Computed values

- gaseous InBr3(OMe2), name: tribromo(dimethyl ether)indium: G0W0@ωB97X-D3(BJ)//ωB97X-D3(BJ) (remark: not checked against measurements) binding energy of occupied level 20, counted from the highest, with levels of like energy grouped 33.7 eV